Within EAM (force field), a (001) slab of NiPt<sub>5</sub>Fe<sub>6</sub> (Immm) (5.6 Å film) is found to have a surface energy of 2.69 J/m2.
Within PET-OMat-S (machine-learned potential), a (110) slab of Al<sub>5</sub>Sc<sub>4</sub>Mg (P4/mmm) (6.7 Å film) is found to have a surface energy of 1.09 J/m2.
A (100) slab of Zn<sub>2</sub>AgPt<sub>2</sub> (P4/mbm) (11.0 Å film) was studied in r2SCAN+SOC (remark: doubtful: it includes the strain energy of another functional's geometry), where its surface energy equals 1.63 J/m2.
A (001) slab of CuZrSi (Pnma) (7.2 Å film) was studied in r2SCAN meta-GGA, where its surface energy equals 2.36 J/m2.
A (111) slab of Cu<sub>3</sub>Si (Pm-3m) (10.4 Å film) was studied in r2SCAN meta-GGA, where its surface energy equals 1.21 J/m2.
Within MACE-MPA-0 (machine-learned potential), the (110) surface of LiCl (F-43m) (7.7 Å film) is found to have a surface energy of 0.22 J/m2.
A (110) slab of alpha-Rb<sub>2</sub>Te (9.4 Å film) was studied in GGA-PBEsol, where its surface energy equals 0.19 J/m2.
Within r2SCAN meta-GGA, the (110) surface of Ti3WNi2 (P4/mmm) (6.6 Å film) is found to have a surface energy of 2.28 J/m2.
A (001) slab of TiZrSi (I4/mmm) (22.0 Å film) was studied in HSE06 hybrid DFT (remark: doubtful: it includes the strain energy of another functional's geometry), where its surface energy equals 1.86 J/m2.
The (010) surface of Sc3Mn2PdGe3 (Amm2) (22.5 Å film) was studied in r2SCAN meta-GGA (remark: not the ground state; doubtful), where its surface energy equals 1.74 J/m2.
Within GGA-PBEsol, a (001) slab of RhAsS (P2<sub>1</sub>3) (14.4 Å film) is found to have a surface energy of 1.33 J/m2.
Within MS1, a (100) slab of Al<sub>2</sub>PAs (Pmn2<sub>1</sub>) (7.9 Å film) (remark: doubtful: it includes the strain energy of another functional's geometry) is found to have a surface energy of 0.83 J/m2.
Within r2SCAN meta-GGA, the (11-20) surface of LaLuO3 (P3m1) (3.7 Å film) is found to have a surface energy of 1.06 J/m2.
Within MACE-MPA-0 (machine-learned potential), a (10-10) slab of PbZnYb (P6<sub>3</sub>mc) (12.2 Å film) is found to have a surface energy of 0.83 J/m2.
Within DFT-LDA, a (001) slab of BiYO<sub>4</sub> (P2/c) (5.4 Å film) (remark: doubtful: it includes the strain energy of another functional's geometry) is found to have a surface energy of 1.36 J/m2.
A (10-10) slab of Ni<sub>3</sub>Mg (P6<sub>3</sub>/mmc) (8.9 Å film) was studied in EAM (force field), where its surface energy equals 0.70 J/m2.
Within HSE06 hybrid DFT, a (100) slab of PtRuTa<sub>2</sub> (I4/mmm) (8.1 Å film) (remark: doubtful: it includes the strain energy of another functional's geometry) is found to have a surface energy of 3.06 J/m2.
Within PET-OMat-S (machine-learned potential), a (110) slab of Al<sub>2</sub>Co<sub>5</sub>Ti<sub>3</sub> (P4/mmm) (4.1 Å film) is found to have a surface energy of 1.86 J/m2.
A (110) slab of NiPdPtMo (P4mm) (5.7 Å film) was studied in HSE06 hybrid DFT (remark: doubtful: it includes the strain energy of another functional's geometry), where its surface energy equals 2.31 J/m2.
A (10-10) slab of Ru<sub>6</sub>MoW (P-3m1) (9.4 Å film) was studied in r2SCAN+SOC (remark: doubtful: it includes the strain energy of another functional's geometry), where its surface energy equals 3.01 J/m2.
A (10-10) slab of GaTi<sub>2</sub>C MAX phase (P6<sub>3</sub>/mmc) (10.5 Å film) was studied in HSEsol (remark: doubtful: it includes the strain energy of another functional's geometry), where its surface energy equals 3.05 J/m2.
Within GGA-PBEsol, a (111) slab of antifluorite K<sub>2</sub>Po (14.3 Å film) is found to have a surface energy of 0.14 J/m2.
Within HSE06 hybrid DFT, a (001) slab of V<sub>3</sub>SiC (Pnma) (5.6 Å film) (remark: doubtful: it includes the strain energy of another functional's geometry) is found to have a surface energy of 3.05 J/m2.
Within BEEF-vdW, a (11-20) slab of AlNb<sub>4</sub>C<sub>2</sub>P (P-6m2) (4.8 Å film) (remark: doubtful: it includes the strain energy of another functional's geometry) is found to have a surface energy of 2.49 J/m2.
Within r2SCAN+SOC, a (001) slab of orthorhombic Cu<sub>3</sub>Ge (4.5 Å film) (remark: doubtful: it includes the strain energy of another functional's geometry) is found to have a surface energy of 0.95 J/m2.
A (110) slab of SnInI<sub>3</sub> (C2/m) (8.6 Å film) was studied in HSE06 hybrid DFT, where its surface energy equals 0.08 J/m2.
Within AM05, a (010) slab of AlTi (Pmma) (13.5 Å film) (remark: doubtful: it includes the strain energy of another functional's geometry) is found to have a surface energy of 1.80 J/m2.
Within PET-OMat-S (machine-learned potential), a (0001) slab of Au<sub>2</sub>Pt<sub>3</sub> (R-3m) (11.6 Å film) is found to have a surface energy of 1.36 J/m2.
A (100) slab of Ga<sub>2</sub>In<sub>3</sub>Te<sub>5</sub> (C2/m) (10.9 Å film) was studied in GGA-PBEsol, where its surface energy equals 0.39 J/m2.
Within MACE-MPA-0 (machine-learned potential), a (110) slab of MnNb<sub>5</sub> (P4/mmm) (9.0 Å film) is found to have a surface energy of 2.02 J/m2.
Within GGA-PBEsol, the (110) surface of Ta3NbMn2 (P4/mmm) (8.7 Å film) is found to have a surface energy of 2.84 J/m2.
Within GGA-PBEsol, a (101) slab of CuAg<sub>2</sub> (P4/nmm) (8.2 Å film) is found to have a surface energy of 1.27 J/m2.